Simulation summary

SiO2/Si(110) interface, O atom (bonded to 1 B at 1.35 Å and 1 Si at 1.60 Å with an angle of 151°; bonded to the added B; 4.2 Å into the amorphous SiO2 from the interface) at a Si dangling bond (backed by three O) with B in place of the Si (charge 0; 4.1 Å into the amorphous SiO2 from the interface) in a stack
functional: HSE06 ΔSCF
remark: atoms' shifts narrowly missed their lab check; one small model of the interface
core-level O 1s binding-energy shift (relative to the same atom without the defect): 0.26 eV